Task: estimate the DFT-LDA result for NbS2 (niobium(IV) sulfide) (R-3m) (+1.2% equibiaxial strain in (0001)).
Answer: density of states within about 0.2 eV of the Fermi level 0.614 states/eV per atom, mean Fermi velocity 4.318 10⁵ m/s, energy relative to the unstrained cell 3.173 meV/atom and mean in-plane stress, positive in tension 2.190 GPa

Task: estimate the GGA-PBEsol result for CoReAs2 (P63/mmc).
Answer: density of states within about 0.2 eV of the Fermi level 0.647 states/eV per atom, shear modulus (Hill average) 56.72 GPa, Young's modulus (Hill average) 155.4 GPa, elastic constant C11 221.8 GPa, elastic constant C12 187.9 GPa and elastic constant C13 161.6 GPa

Q: What does DFT-LDA give for Zr2Co3Ni (R-3m) (+1.5% equibiaxial strain in (10-10))?
A: The density of states within about 0.2 eV of the Fermi level is 1.308 states/eV per atom.

Task: estimate the GGA-PBEsol result for PdB (Cmcm).
Answer: density of states within about 0.2 eV of the Fermi level 0.330 states/eV per atom and mean Fermi velocity 5.436 10⁵ m/s

Task: estimate the HSE06 hybrid DFT result for Hf3NbCN3 (Amm2).
Answer: density of states within about 0.2 eV of the Fermi level 0.252 states/eV per atom

Q: What does r2SCAN meta-GGA give for Sr2Rh2Pt (Immm)?
A: The density of states within about 0.2 eV of the Fermi level is 0.706 states/eV per atom.

Task: estimate the rev-vdW-DF2 result for ordered SbGaSe1.5Te1.5 (P2/m).
Answer: density of states within about 0.2 eV of the Fermi level 0.348 states/eV per atom

Q: What does GGA-PBEsol give for Sr2RuSnO6 (P4/mmm)?
A: The density of states within about 0.2 eV of the Fermi level is 0.385 states/eV per atom, the spin polarisation near the Fermi level is 14.36 % and the largest spin moment on one atom is 0.406 μB.

Q: What does HSE06 hybrid DFT give for Mn2PbAl (P4/mmm) (lattice fixed to that of Mn2GaAl)?
A: The density of states within about 0.2 eV of the Fermi level is 0.317 states/eV per atom, the spin polarisation near the Fermi level is -42.62 % and the largest spin moment on one atom is 3.173 μB.

Task: estimate the HSE06 hybrid DFT result for FeRh4ZnPb2 (P4/mmm).
Answer: density of states within about 0.2 eV of the Fermi level 0.252 states/eV per atom, spin polarisation near the Fermi level -19.48 % and largest spin moment on one atom 3.517 μB

Q: What does r2SCAN meta-GGA give for PdAu2Sn4 (R-3m)?
A: The density of states within about 0.2 eV of the Fermi level is 0.401 states/eV per atom.

Q: What does WC give for Pt2Mo-type VNi2 ([010]–[100] shear strain: +3%)?
A: The density of states within about 0.2 eV of the Fermi level is 0.853 states/eV per atom, the mean Fermi velocity is 3.485 10⁵ m/s, the energy relative to the unstrained cell is 4.662 meV/atom and the shear stress is 4.441 GPa.

Task: estimate the HSE06 hybrid DFT result for Ta4IrCu3 (Pmmm) (+2.25% uniaxial strain along [010], other dimensions held).
Answer: density of states within about 0.2 eV of the Fermi level 0.637 states/eV per atom, energy relative to the unstrained cell 5.785 meV/atom and uniaxial stress, positive in tension 5.401 GPa

Task: estimate the LAK result for CoAsS3 (C2/m).
Answer: density of states within about 0.2 eV of the Fermi level 0.125 states/eV per atom

Task: estimate the GGA-PBEsol result for Nb3CAs (Cmcm).
Answer: density of states within about 0.2 eV of the Fermi level 0.544 states/eV per atom, shear modulus (Hill average) 82.85 GPa, Young's modulus (Hill average) 220.2 GPa, Poisson's ratio (Hill average) 0.329, longitudinal speed of sound in a polycrystal 6.231 km/s and transverse speed of sound in a polycrystal 3.146 km/s

Q: What does DFT-LDA give for Sc5PSe4 (I4/m) (P = 8 GPa)?
A: The density of states within about 0.2 eV of the Fermi level is 0.487 states/eV per atom.

Task: estimate the r2SCAN meta-GGA result for Mn3Cu2Mg3 (Immm).
Answer: density of states within about 0.2 eV of the Fermi level 0.484 states/eV per atom, spin polarisation near the Fermi level -42.50 % and largest spin moment on one atom 4.016 μB

Q: What does LAK give for cubic perovskite lanthanum iron oxide?
A: The density of states within about 0.2 eV of the Fermi level is 0.198 states/eV per atom, the spin polarisation near the Fermi level is -14.90 % and the largest spin moment on one atom is 4.141 μB.
Experiment gives LaFeO3 (Pnma) an ordered moment of 4.6 μB (for Fe).

Task: estimate the DFT-LDA result for WCo7 (Fm-3m) (+2% biaxial strain in the (001) plane).
Answer: density of states within about 0.2 eV of the Fermi level 1.176 states/eV per atom, spin polarisation near the Fermi level -27.67 %, largest spin moment on one atom 1.645 μB, magnetocrystalline anisotropy (positive for an easy axis) -0.062 meV/atom, magnetocrystalline anisotropy per volume (positive for an easy axis) -0.938 MJ/m³ and orbital moment of the most magnetic element 0.047 μB

Q: What does DFT-LDA give for TaIrCo4 (F-43m) (-0.75% equibiaxial strain in (001))?
A: The density of states within about 0.2 eV of the Fermi level is 1.754 states/eV per atom, the spin polarisation near the Fermi level is -47.92 % and the largest spin moment on one atom is 0.784 μB.

Task: estimate the GGA-PBEsol result for Fe3Cu4 (R3) (+1.5% biaxial strain in the (10-10) plane).
Answer: density of states within about 0.2 eV of the Fermi level 0.798 states/eV per atom, spin polarisation near the Fermi level -51.70 %, largest spin moment on one atom 2.373 μB and mean in-plane stress, positive in tension 4.304 GPa

Q: What does M11-L give for TiCo2NiSi5 (P3m1)?
A: The density of states within about 0.2 eV of the Fermi level is 0.395 states/eV per atom.

Task: estimate the r2SCAN meta-GGA result for Sc3S2 (R-3m) (-1.5% equibiaxial strain in (10-10)).
Answer: density of states within about 0.2 eV of the Fermi level 0.844 states/eV per atom, energy relative to the unstrained cell 5.326 meV/atom and mean in-plane stress, positive in tension -2.802 GPa

Q: What does OFR2 give for Pd5Sn (C2/m)?
A: The density of states within about 0.2 eV of the Fermi level is 0.603 states/eV per atom.